First-principles data

Crystal	Symmetry	Case	Method	Remark	Result
AuCu2SiS4	No. 121	-	DFT-r2SCAN	-	volume 19 Å³ per atom
NbPt3	-	slab model of the (100) surface, ~9 Å thick, outermost Pt replaced by Au	HSE03	-	theoretical band gap 0.0 eV
BaMgO2	No. 152	neutral O vacancy, periodic cell with 36 atoms	DFT-r2SCAN	-	theoretical widest gap near the Fermi level 2.320 eV; theoretical gap between filled and empty levels 1.618 eV
CrCu7	No. 225	vanadium at the Cr position, 1 in every 4 substituted	PBEsol+DMFT	-	largest lasting moment of a d shell in the paramagnet 4.042 μB; largest instantaneous moment of a d shell 4.162 μB
LaCu4In	No. 216	neutral La vacancy, 24-atom cell, chemical potentials of the pure elements	r²SCAN+SOC	-	formation energy 2.2 eV
Ca3W2N6	No. 139	(101) facet, d_slab = 3.8 Å	HISS+SOC	-	theoretical band gap 3.4 eV
ScTaCo2Bi2	Pmn21	-	DFT-HSE06	-	theoretical smallest direct gap 1.093 eV
Zr2MgTi5Ru4	No. 139	middle pair	r²SCAN+SOC	doubtful: it includes the strain energy of another functional's geometry	interaction energy of the pair (negative for attraction) 0.005 eV
CaRhNiSi2	I-4m2	-	DFT-r2SCAN	-	density of states within about 0.4 eV of the Fermi level 0.513 states/eV per atom
CdSn2Te3	No. 139	(100) facet, d_slab = 8.8 Å	r²SCAN+SOC	-	electron affinity 4.2 eV
Au3CuIn2Sn6	No. 164	(10-10) facet, d_slab = 7.6 Å	r²SCAN+D3(BJ)	-	density of states within about 0.2 eV of the Fermi level 0.320 states/eV per atom
CaZrV2O8	No. 119	Ti at the vanadium position (site 1 of 2), 1 in every 6 substituted	DFT-HSE06	-	substitution energy 1.7 eV
Zr6PdTe2	No. 189	(10-10) facet, d_slab = 13.3 Å	HISS	-	theoretical band gap 0.0 eV
La2AuGe	P21/m	neutral Ar interstitial, 32-atom cell	DFT-r2SCAN	-	density of states within about 0.4 eV of the Fermi level 0.822 states/eV per atom
Cs4CrTe4	No. 121	(110) facet, d_slab = 5.3 Å	PBEsol+DMFT	-	theoretical band gap 0.0 eV
ilmenite cadmium metastannate	-	Si at the O position, 1 in every 24 substituted	DFT-PBEsol	-	substitution energy 4.9 eV